Computed values

1. BaYNO (Pca21): HISS computed min. direct gap 3.359 eV
2. Lu2AlGaC2 (Pm): PET-MAD-S 1.6 (machine-learned potential) arithmetic mean of the Voigt and Reuss shear moduli 92.40 GPa, Hill-averaged Young's modulus 215.2 GPa, excess enthalpy over a mechanical mixture of Cmcm LuAlC and Cmcm LuGaC -6.609 meV atom⁻¹, Voigt-Reuss-Hill Poisson ratio ν_VRH 0.164, polycrystalline P-wave velocity 5.149 km/s, transverse acoustic velocity v_T in polycrystalline form 3.264 km/s
3. Pb5Sn3SeTe7 (Cm), neutral Sn vacancy (site 1 of 3), 48-atom cell, from the pure elements: r²SCAN-L (remark: doubtful: it includes the strain energy of another functional's geometry) formation energy E_f 1.04 eV
4. In4HgTe3 (P2/c), neutral V(In) center (next to 2 Hg and 4 Te), calculated in a cell of 32 atoms: PBEsol average DOS within approximately ±0.4 eV of the Fermi level 0.369 states/eV per atom
5. LaFeAl2O6 (R3), neutral V(Al) center (site 2 of 2), 40-atom supercell, referenced to the pure elements: optB88-vdW (remark: not the ground state; doubtful: it includes the strain energy of another functional's geometry) formation energy E_f 9.59 eV
6. rock-salt PbSe (Fm-3m), Si substituting for Pb, 1 in 16: SOGGA11-X computed widest DOS gap near the Fermi level E_F 1.931 eV, computed gap between the highest occupied and lowest unoccupied levels 1.931 eV; vs expt.: undoped PbSe (Fm-3m): band gap 0.27 eV (approximate)
7. MnRuNiGa (F-43m): MACE-MPA-0 (machine-learned potential) polycrystalline P-wave velocity 5.449 km/s, transverse acoustic velocity v_T in polycrystalline form 2.698 km/s, Debye temperature from elastic constants 381.5 K
8. NbNi8 (I4/mmm): PBEsol formation energy -0.15 eV/atom
9. CrCo3 (I4/mmm): r2SCAN magnetization M 1.21 μB per atom
10. LiBa2RuO6 (Fm-3m): PBEsol+DMFT largest persistent d-electron local moment in the paramagnet 0.449 Bohr magnetons, largest instantaneous d-electron local moment 1.744 Bohr magnetons, quasiparticle mass enhancement factor m*/m_b 1.240
11. Sr2PtAl (R3m): r2SCAN unit cell dimension a 4.335 Å, cell length c 25.12 Å
12. SrHfZr2N4 (R3m), Mo(Zr) center (site 2 of 2), substitution level 1/8: HSE06 (remark: doubtful: it includes the strain energy of another functional's geometry) substitutional energy 3.16 eV
13. NiCuZnAl (P4mm), neutral Cu vacancy, 32-atom cell: r2SCAN average outward movement of the atoms coordinating the defect site -0.024 Å, maximum change in position of a host atom 0.084 Å
14. Cu2InAlSe4 (I-42m), (100) surface, 5.7 Å film: r2SCAN computed band gap 1.11 eV
15. Ti4AuZn (P4/mmm): HSE06 average DOS within approximately ±0.4 eV of the Fermi level 0.472 states/eV per atom
16. Ca2AgCu4Ga3 (C222), Cd(Ga) center (5-fold site), substitution level 1/9: r2SCAN average DOS within approximately ±0.4 eV of the Fermi level 0.416 states/eV per atom
17. LaIr2Zn2B (P4/mmm): HSEsol average DOS within approximately ±0.4 eV of the Fermi level 0.223 states/eV per atom
18. PdPtNi2Si4 (Pm): optB86b-vdW (remark: doubtful: it includes the strain energy of another functional's geometry) excess enthalpy over a mechanical mixture of P21/m PtNiSi2 and P21/m PdNiSi2 0.492 meV atom⁻¹
19. SnGe2Se2Te (P3m1), Bi(Ge) center (site 3 of 4), 25% Bi doping: HSE06 computed gap between the highest occupied and lowest unoccupied levels 0.000 eV
20. AgZn2GaO4(100) slab (I-42m), 4.8 Å thick layer: PBEsol computed min. direct gap 1.030 eV
21. ThPo2Br2(001) slab (C2/m), 13.5 Å thick layer: PBEsol valence band maximum below the vacuum level 4.89 eV
22. VN (vanadium nitride) (I41md), Mn(V) center, substitution level 1/18: r2SCAN substitutional energy 2.53 eV
23. Na4NiPtSe4 (Cm): PBEsol crystallographic density D_x 5.074 g/cc, mean nearest-neighbor separation 2.620 Å, unit cell dimension a 10.74 Å, length of lattice vector b 3.598 Å, cell length c 11.21 Å, conventional unit-cell parameter β 90.03 deg
24. HfZr2TiS8, sheet: HSE06 computed widest DOS gap near the Fermi level E_F 1.613 eV, computed gap between the highest occupied and lowest unoccupied levels 1.613 eV